DFT results

HLE16 gives Al2Ga4SbPAs4 (Cm) an electron band mass of 0.08 mₑ.